gaseous InCl3(OH2), name: aquatrichloroindium
functional: ωB97X-D3(BJ)
minimum In–Cl distance between central atom and ligand: 2.295 Å
max. central atom-ligand distance d(In-Cl): 2.315 Å
d(In–O): 2.290 Å
smallest ∠(Cl–In–Cl): 118 °
widest angle at indium between two In–Cl bonds: 119 °
smallest ∠(Cl–In–O): 91 °